Relaxed structures from a DFT study of the recoil ejection of O from the surface of Si0.5Ge0.5(100)-(2×1), with one H on each dimer atom, then modified (added O: 6.5 per nm²)

They can include metastable forms, forms that only their symmetry keeps from distorting, and reference structures, such as a clean host or a free molecule. Many lattices were held, and may come from another functional. Learned potentials proposed many of the starting structures, and made any amorphous part.

A slab (28 Ge, 24 H, 8 O and 28 Si atoms), relaxed in r2SCAN with the first 32 atoms held:
88
Lattice="11.0667 0 0 0 11.0667 0 0 0 25.5" pbc="T T F"
H 3.598 0.842 2.015
H 9.121 0.841 2.005
H 4.704 1.916 2.021
H 10.257 1.954 2.036
H 0.807 3.582 2.037
H 6.372 3.599 2.016
H 1.93 4.685 2.029
H 7.483 4.721 2.046
H 9.133 6.326 2.044
H 3.584 6.371 2
H 4.724 7.489 2.036
H 10.237 7.505 2.044
H 0.831 9.102 2.049
H 6.342 9.119 2.042
H 1.928 10.234 2.016
H 7.467 10.225 2.018
Ge 2.767 0 2.959
Ge 8.3 0 2.959
Si 0 2.767 2.959
Ge 5.533 2.767 2.959
Ge 2.767 5.533 2.959
Si 8.3 5.533 2.959
Si 0 8.3 2.959
Si 5.533 8.3 2.959
Si 1.383 1.383 4.343
Ge 6.917 1.383 4.343
Si 4.15 4.15 4.343
Ge 9.683 4.15 4.343
Si 1.383 6.917 4.343
Si 6.917 6.917 4.343
Ge 4.15 9.683 4.343
Ge 9.683 9.683 4.343
Si 2.777 2.77 5.641
Si 0.045 5.548 5.678
Ge 5.529 5.528 5.72
Si 8.249 8.297 5.685
Si 5.504 11.057 5.727
Ge 0.012 0.037 5.792
Ge 8.359 2.723 5.835
Ge 2.742 8.293 5.763
Si 1.525 4.233 6.972
Ge 9.667 6.925 7.013
Ge 4.074 1.343 7.09
Si 6.913 4.151 7.071
Ge 6.757 9.558 7.119
Si 1.407 9.709 7.139
Ge 4.133 6.899 7.221
Si 9.525 1.127 7.272
O 0.705 3.248 7.979
Si 8.203 5.605 8.345
Ge 5.509 2.784 8.406
Ge 11.022 8.366 8.44
Ge 2.714 5.48 8.588
Si 5.492 8.228 8.633
Si 2.825 10.936 8.558
Ge 8.106 10.876 8.606
O 10.192 1.559 8.732
Si 10.903 2.9 9.288
O 1.969 0.688 9.701
Si 6.95 6.865 9.839
Ge 6.886 1.499 9.92
Ge 1.152 6.837 9.9
Si 9.614 9.58 9.936
Ge 4.228 4.13 9.961
Ge 9.397 4.466 10.007
Si 4.073 9.529 9.967
O 0.674 2.658 10.655
O 10.509 10.461 10.991
Si 1.776 1.539 11.079
Si 5.982 5.191 11.118
Ge 7.644 3.427 11.245
Ge 8.657 7.831 11.189
O 4.771 10.374 11.201
Si 10.39 6.152 11.28
Ge 2.587 8.164 11.261
Si 5.426 0.765 11.591
Ge 3.774 2.508 11.715
O 1.229 0.651 12.317
H 3.387 7.382 12.324
O 1.392 9.069 12.297
Si 0.389 10.323 12.321
H 5.571 5.649 12.474
H 10.788 5.734 12.649
H 8.151 8.273 12.576
H 8.049 3.047 12.684
H 6.097 0.603 12.904
H 3.691 3.214 13.078
H 10.629 10.24 13.528
